First-principles data

| Compound | Symmetry | Case | Functional | Result |
|---|---|---|---|---|
| ordered In0.5Ga0.5P0.5Sb0.5 (11-20) surface | No. 156 | 6.3 Å thin film | PET-OMat-S (machine-learned potential) | E_surf 0.3 J/m2 |
| PtNi2B | No. 63 | - | r2SCAN+rVV10 | formation enthalpy -0.2 eV per atom |